Calculated properties

RPBE//rev-vdW-DF2 predicts that Ir(hfac)(CO)2 adsorbed on Ir(111) precovered with 15.5 Zn per nm² (1.61 nm² cell, hfac: hexafluoroacetylacetonate) (remark: the same calculation in rev-vdW-DF2 missed its lab check on clean surfaces; it binds differently on the clean surface) has a coverage-induced change in adsorption energy from the clean surface (positive if weaker) of 1.19 eV.
optB88-vdW//rev-vdW-DF2 gives Si3H8(ads) on C54-TiSi2(111) (Si-term., 5.9 I/nm² preadsorbed) (slab area 1.36 × 10⁻¹⁴ cm² per cell) (remark: the same calculation in rev-vdW-DF2 missed its lab check on clean surfaces; it may split as it lands; an adsorbed state may be short-lived; the layer has a lower arrangement that the search missed; it binds differently on the clean surface) a coverage-induced change in adsorption energy from the clean surface (positive if weaker) of 0.05 eV.
RPBE//rev-vdW-DF2 gives adsorbed AlH3(N(CH3)3) on CoAl(110) with mixed Al/Co termination and a precoverage of 3.3 PF3 per nm² (slab area 0.91 × 10⁻¹⁴ cm² per cell) (remark: the same calculation in rev-vdW-DF2 missed its lab check on clean surfaces; it may split as it lands) a coverage-induced change in adsorption energy from the clean surface (positive if weaker) of 0.49 eV.
RPBE//rev-vdW-DF2 gives SiHCl3 adsorbed on Ru/Si-terminated CsCl-type RuSi(110) precovered with 14.4 Si per nm² (0.97 nm² cell) (remark: the same calculation in rev-vdW-DF2 missed its lab check on clean surfaces; an adsorbed state may be short-lived; it may split as it lands; it binds differently on the clean surface) a coverage-induced change in adsorption energy from the clean surface (positive if weaker) of -0.31 eV.
rev-vdW-DF2 gives Pt(CH3)3Cp adsorbed on Si-terminated PtSi(011) (axes b < a < c) precovered with 17.7 Pt per nm² (1.58 nm² cell) (remark: this method missed its lab check on clean surfaces; it binds differently on the clean surface) a coverage-induced change in adsorption energy from the clean surface (positive if weaker) of -1.06 eV.
optB88-vdW//rev-vdW-DF2 predicts that CH3O adsorbed on Ru(10-15) precovered with 1.8 PhEt per nm² (1.69 nm² cell, PhEt: ethylbenzene) (remark: the same calculation in rev-vdW-DF2 missed its lab check on clean surfaces; the clean surface's cell may differ in width) has a coverage-induced change in adsorption energy from the clean surface (positive if weaker) of 0.08 eV.
rev-vdW-DF2 gives SiHCl2 adsorbed at 2.4 (CH3)3CN nm⁻² precoverage on the Si-terminated tetragonal MoSi2(112) surface (slab area 1.65 × 10⁻¹⁴ cm² per cell) (remark: this method missed its lab check on clean surfaces; the layer rearranges into a higher form than its reference, and a lower one may exist; an adsorbed state may be short-lived; the clean surface's cell may differ in width) a coverage-induced change in adsorption energy from the clean surface (positive if weaker) of 0.51 eV.
RPBE//rev-vdW-DF2 gives CH3* on Al/Ni-terminated NiAl(110) bearing 3.0 pre-adsorbed N,N′-dimethylacetamidinate (Me-amd) ligands per nm² (1.64 nm² cell, Me-amd: N,N'-dimethylacetamidinate) (remark: the same calculation in rev-vdW-DF2 missed its lab check on clean surfaces; the clean surface's cell may differ in width) a coverage-induced change in adsorption energy from the clean surface (positive if weaker) of 0.53 eV.
optB88-vdW//rev-vdW-DF2 gives SiH(CH3)3 adsorbed on Mo(110) with a precoverage of 4.5 N(CH3)2 nm⁻² (slab area 1.12 × 10⁻¹⁴ cm² per cell) (remark: the same calculation in rev-vdW-DF2 missed its lab check on clean surfaces; an adsorbed state may be short-lived; it may split as it lands) a coverage-induced change in adsorption energy from the clean surface (positive if weaker) of 0.00 eV.
RPBE//rev-vdW-DF2 gives SiH3CH3 adsorbed on Si-terminated CoSi2(111) precovered with 3.4 (EtCp) per nm² (1.49 nm² cell) (remark: the same calculation in rev-vdW-DF2 missed its lab check on clean surfaces; the layer has a lower arrangement that the search missed; the clean surface's cell may differ in width) a coverage-induced change in adsorption energy from the clean surface (positive if weaker) of 0.05 eV.
rev-vdW-DF2 predicts that Si3H8 adsorbed on Ni/Si-terminated NiSi(111) precovered with 1.9 acac per nm² (1.54 nm² cell, acac: acetylacetonate) (remark: this method missed its lab check on clean surfaces; an adsorbed state may be short-lived; the clean surface's cell may differ in width) has a coverage-induced change in adsorption energy from the clean surface (positive if weaker) of 0.08 eV.
RPBE//rev-vdW-DF2 predicts that adsorbed SiH3SiH2 on the Ni-terminated δ-phase Ni2Si(100) slab (lattice parameters b < a < c) with a preadsorbed PF3 coverage of 2.9 nm⁻² (slab area 1.05 × 10⁻¹⁴ cm² per cell) (remark: the same calculation in rev-vdW-DF2 missed its lab check on clean surfaces; the layer rearranges into a higher form than its reference, and a lower one may exist; a bond is so stretched that an adsorbate may be little more than its pieces) has a coverage-induced change in adsorption energy from the clean surface (positive if weaker) of 0.57 eV.
r2SCAN+rVV10//rev-vdW-DF2 predicts that (CH3)2NNH2 adsorbed on the (111) face of rhodium after preadsorption of 1.9 C5H4CH3 groups per nm² (slab area 1.57 × 10⁻¹⁴ cm² per cell) (remark: the same calculation in rev-vdW-DF2 missed its lab check on clean surfaces; the slab's lower magnetic state isn't used; the clean surface's cell may differ in width) has a coverage-induced change in adsorption energy from the clean surface (positive if weaker) of 0.53 eV.
r2SCAN+rVV10//rev-vdW-DF2 gives CH3* on Al–Sc-terminated Al3Sc(111) with 3.0 preadsorbed Cp groups per nm² (slab area 2.03 × 10⁻¹⁴ cm² per cell) (remark: the same calculation in rev-vdW-DF2 missed its lab check on clean surfaces; the surface itself rearranges; may include a further rebuilding of the surface; the clean surface's cell may differ in width) a coverage-induced change in adsorption energy from the clean surface (positive if weaker) of 0.18 eV.
RPBE//rev-vdW-DF2 gives Co(CH3CH(CH2)NC(CH3)NCH(CH3)CH3) adsorbed on Co/Si-terminated CoSi(100) precovered with 15.4 Si per nm² (slab area 1.56 × 10⁻¹⁴ cm² per cell) (remark: the same calculation in rev-vdW-DF2 missed its lab check on clean surfaces; the surface itself rearranges; the layer rearranges into a higher form than its reference, and a lower one may exist; the layer is metastable; it binds differently on the clean surface) a coverage-induced change in adsorption energy from the clean surface (positive if weaker) of -1.33 eV.
optB88-vdW//rev-vdW-DF2 predicts that acac adsorbed on Al-terminated RuAl(100) precovered with 7.4 Al per nm² (1.61 nm² cell, acac: acetylacetonate) (remark: the same calculation in rev-vdW-DF2 missed its lab check on clean surfaces; the clean surface's cell may differ in width) has a coverage-induced change in adsorption energy from the clean surface (positive if weaker) of -0.39 eV.